Calculated properties

lithium manganese dioxide (space group P2/c), +1.5% [001]/[010] shear strain by SevenNet-0 (machine-learned potential) -> energy relative to the unstrained structure 0.351 meV per atom, shearing stress 0.767 GPa